{"formula": "C6H6 on the (211) surface of iridium", "xc": "detailed balance with unit sticking on rev-vdW-DF2", "remark": "this method missed its lab check on binding energies", "log10(k_d/s⁻¹) for desorption at 200 °C": -10.5, "log10(k_d/s⁻¹) for desorption at 300 °C": -5.6, "log10(k_d/s⁻¹) for desorption at 400 °C": -2.2}
{"formula": "adsorbed SiI3CH3 on the Si termination of C49-TiSi2(021) (indexed with a < c < b)", "xc": "detailed balance with unit sticking on rev-vdW-DF2", "remark": "this method missed its lab check on binding energies", "log10(k_d/s⁻¹) for desorption at 200 °C": 11.6, "log10(k_d/s⁻¹) for desorption at 300 °C": 12.5, "log10(k_d/s⁻¹) for desorption at 400 °C": 13.1}
{"formula": "dmbd adsorbed on Ru(10-15)", "case": "dmbd: 2,3-dimethylbutadiene", "xc": "detailed balance with unit sticking on RPBE//rev-vdW-DF2", "remark": "the same calculation in rev-vdW-DF2 missed its lab check on binding energies", "log10(k_d/s⁻¹) for desorption at 200 °C": 0.5, "log10(k_d/s⁻¹) for desorption at 300 °C": 3.5, "log10(k_d/s⁻¹) for desorption at 400 °C": 5.6}
{"formula": "Al(CH3)2F adsorbed on Mo(321)", "xc": "detailed balance with unit sticking on r²SCAN+rVV10//rev-vdW-DF2", "remark": "the same calculation in rev-vdW-DF2 missed its lab check on binding energies", "log10(k_d/s⁻¹) for desorption at 200 °C": -11.1, "log10(k_d/s⁻¹) for desorption at 300 °C": -6.0, "log10(k_d/s⁻¹) for desorption at 400 °C": -2.4}
{"formula": "CH3CHO on Ni-terminated δ-Ni2Si(100), axes b < a < c", "xc": "detailed balance with unit sticking on r²SCAN+rVV10//rev-vdW-DF2", "remark": "the same calculation in rev-vdW-DF2 missed its lab check on binding energies", "log10(k_d/s⁻¹) for desorption at 200 °C": 5.5, "log10(k_d/s⁻¹) for desorption at 300 °C": 7.3, "log10(k_d/s⁻¹) for desorption at 400 °C": 8.6}
{"formula": "SiH3Cl adsorbed on RhSi(011) (MnP type, b < a < c setting) with Si termination", "xc": "detailed balance with unit sticking on r²SCAN+rVV10//rev-vdW-DF2", "remark": "the same calculation in rev-vdW-DF2 missed its lab check on binding energies; some starts fell apart, so it may be short-lived", "log10(k_d/s⁻¹) for desorption at 200 °C": 8.9, "log10(k_d/s⁻¹) for desorption at 300 °C": 10.1, "log10(k_d/s⁻¹) for desorption at 400 °C": 10.9}
{"formula": "CO adsorbed on Si-terminated NiSi2(111)", "xc": "detailed balance with unit sticking on optB88-vdW//rev-vdW-DF2", "remark": "the same calculation in rev-vdW-DF2 missed its lab check on binding energies", "log10(k_d/s⁻¹) for desorption at 200 °C": 13.1, "log10(k_d/s⁻¹) for desorption at 300 °C": 13.4, "log10(k_d/s⁻¹) for desorption at 400 °C": 13.6}
{"formula": "SiH3F adsorbed on the Si-terminated NbSi2(10-12) surface", "xc": "detailed balance with unit sticking on rev-vdW-DF2", "remark": "this method missed its lab check on binding energies; some starts fell apart, so it may be short-lived", "log10(k_d/s⁻¹) for desorption at 200 °C": 6.4, "log10(k_d/s⁻¹) for desorption at 300 °C": 8.2, "log10(k_d/s⁻¹) for desorption at 400 °C": 9.4}
{"formula": "Al(CH3CH(CH2)CH3)2I on Al/Sc-terminated Al3Sc(111)", "xc": "detailed balance with unit sticking on optB88-vdW//rev-vdW-DF2", "remark": "the same calculation in rev-vdW-DF2 missed its lab check on binding energies; an adsorbate has partly split; some starts fell apart, so it may be short-lived", "log10(k_d/s⁻¹) for desorption at 200 °C": -3.3, "log10(k_d/s⁻¹) for desorption at 300 °C": 0.6, "log10(k_d/s⁻¹) for desorption at 400 °C": 3.2}
{"formula": "Al(CH3CH(CH2)CH3)2(N(CH3)2) adsorbed on Al-terminated γ-TiAl(110)", "xc": "detailed balance with unit sticking on rev-vdW-DF2", "remark": "this method missed its lab check on binding energies", "log10(k_d/s⁻¹) for desorption at 200 °C": 0.6, "log10(k_d/s⁻¹) for desorption at 300 °C": 4.0, "log10(k_d/s⁻¹) for desorption at 400 °C": 6.3}
{"formula": "Al(CH3CH(CH2)CH3)2(CH2CHCH2) adsorbed on Al/Ir-terminated IrAl(110)", "xc": "detailed balance with unit sticking on r²SCAN+rVV10//rev-vdW-DF2", "remark": "the same calculation in rev-vdW-DF2 missed its lab check on binding energies; a pose with a barely broken bond is lower; some starts fell apart, so it may be short-lived", "log10(k_d/s⁻¹) for desorption at 200 °C": -14.8, "log10(k_d/s⁻¹) for desorption at 300 °C": -8.6, "log10(k_d/s⁻¹) for desorption at 400 °C": -4.3}
{"formula": "O3 adsorbed on Rh(211)", "xc": "detailed balance with unit sticking on rev-vdW-DF2", "remark": "this method missed its lab check on binding energies; some starts fell apart, so it may be short-lived", "log10(k_d/s⁻¹) for desorption at 200 °C": -16.2, "log10(k_d/s⁻¹) for desorption at 300 °C": -10.7, "log10(k_d/s⁻¹) for desorption at 400 °C": -6.8}
{"formula": "SiCl3OH adsorbed on the Si-terminated Mo3Si(110) surface", "xc": "detailed balance with unit sticking on optB88-vdW//rev-vdW-DF2", "remark": "the same calculation in rev-vdW-DF2 missed its lab check on binding energies", "log10(k_d/s⁻¹) for desorption at 200 °C": 10.5, "log10(k_d/s⁻¹) for desorption at 300 °C": 11.5, "log10(k_d/s⁻¹) for desorption at 400 °C": 12.3}
{"formula": "adsorbed Al(CH3)2F on Al/Rh-terminated RhAl(110)", "xc": "detailed balance with unit sticking on r²SCAN+rVV10//rev-vdW-DF2", "remark": "the same calculation in rev-vdW-DF2 missed its lab check on binding energies", "log10(k_d/s⁻¹) for desorption at 200 °C": -2.3, "log10(k_d/s⁻¹) for desorption at 300 °C": 1.3, "log10(k_d/s⁻¹) for desorption at 400 °C": 3.7}
{"formula": "C2H6 adsorbed on Si-terminated TiSi(210) (axes b < c < a)", "xc": "detailed balance with unit sticking on optB88-vdW//rev-vdW-DF2", "remark": "the same calculation in rev-vdW-DF2 missed its lab check on binding energies", "log10(k_d/s⁻¹) for desorption at 200 °C": 11.1, "log10(k_d/s⁻¹) for desorption at 300 °C": 11.7, "log10(k_d/s⁻¹) for desorption at 400 °C": 12.0}
{"formula": "surface-bound NH3 on (001)-oriented, Mo/N-terminated beta-phase Mo2N", "xc": "detailed balance with unit sticking on optB88-vdW//rev-vdW-DF2", "remark": "the same calculation in rev-vdW-DF2 missed its lab check on binding energies; the program warned about an electronic state", "log10(k_d/s⁻¹) for desorption at 200 °C": 2.5, "log10(k_d/s⁻¹) for desorption at 300 °C": 4.7, "log10(k_d/s⁻¹) for desorption at 400 °C": 6.2}
{"formula": "adsorbed CH2CCCCH2 on Co/Si-terminated CoSi2(110)", "xc": "detailed balance with unit sticking on optB88-vdW//rev-vdW-DF2", "remark": "the same calculation in rev-vdW-DF2 missed its lab check on binding energies", "log10(k_d/s⁻¹) for desorption at 200 °C": -13.1, "log10(k_d/s⁻¹) for desorption at 300 °C": -7.4, "log10(k_d/s⁻¹) for desorption at 400 °C": -3.4}
{"formula": "HCN on the (110) surface of tungsten", "xc": "detailed balance with unit sticking on RPBE//rev-vdW-DF2", "remark": "the same calculation in rev-vdW-DF2 missed its lab check on binding energies", "log10(k_d/s⁻¹) for desorption at 200 °C": -12.9, "log10(k_d/s⁻¹) for desorption at 300 °C": -7.7, "log10(k_d/s⁻¹) for desorption at 400 °C": -4.0}
{"formula": "Si-terminated HfSi(210) (lattice constants b < c < a) with adsorbed SiBr4", "xc": "detailed balance with unit sticking on r²SCAN+rVV10//rev-vdW-DF2", "remark": "the same calculation in rev-vdW-DF2 missed its lab check on binding energies", "log10(k_d/s⁻¹) for desorption at 200 °C": 7.6, "log10(k_d/s⁻¹) for desorption at 300 °C": 9.0, "log10(k_d/s⁻¹) for desorption at 400 °C": 10.0}
{"formula": "adsorbed SiF3CH3 on the Si-terminated (011) facet of PtSi (axes chosen so that b < a < c)", "xc": "detailed balance with unit sticking on optB88-vdW//rev-vdW-DF2", "remark": "the same calculation in rev-vdW-DF2 missed its lab check on binding energies", "log10(k_d/s⁻¹) for desorption at 200 °C": 11.8, "log10(k_d/s⁻¹) for desorption at 300 °C": 12.4, "log10(k_d/s⁻¹) for desorption at 400 °C": 12.7}
{"formula": "adsorbed Al(CH2CHCH2)(CH3)2 on Al/Co-terminated CoAl(110)", "xc": "detailed balance with unit sticking on r²SCAN+rVV10//rev-vdW-DF2", "remark": "the same calculation in rev-vdW-DF2 missed its lab check on binding energies; a bond is so stretched that an adsorbate may be little more than its pieces; some starts fell apart, so it may be short-lived; the slab's lower magnetic state isn't used", "log10(k_d/s⁻¹) for desorption at 200 °C": -12.7, "log10(k_d/s⁻¹) for desorption at 300 °C": -7.3, "log10(k_d/s⁻¹) for desorption at 400 °C": -3.5}
{"formula": "HCHO on Si-terminated tetragonal WSi2(112)", "xc": "detailed balance with unit sticking on optB88-vdW//rev-vdW-DF2", "remark": "the same calculation in rev-vdW-DF2 missed its lab check on binding energies", "log10(k_d/s⁻¹) for desorption at 200 °C": -1.8, "log10(k_d/s⁻¹) for desorption at 300 °C": 1.5, "log10(k_d/s⁻¹) for desorption at 400 °C": 3.8}
{"formula": "SiF3I adsorbed on Ni/Si-terminated NiSi(010) (axes b < a < c)", "xc": "detailed balance with unit sticking on rev-vdW-DF2", "remark": "this method missed its lab check on binding energies", "log10(k_d/s⁻¹) for desorption at 200 °C": 12.4, "log10(k_d/s⁻¹) for desorption at 300 °C": 12.9, "log10(k_d/s⁻¹) for desorption at 400 °C": 13.3}
{"formula": "Al(CH3)BrCl adsorbed on the Al-terminated Al3Ta(110) surface", "xc": "detailed balance with unit sticking on optB88-vdW//rev-vdW-DF2", "remark": "the same calculation in rev-vdW-DF2 missed its lab check on binding energies", "log10(k_d/s⁻¹) for desorption at 200 °C": -3.5, "log10(k_d/s⁻¹) for desorption at 300 °C": 0.1, "log10(k_d/s⁻¹) for desorption at 400 °C": 2.6}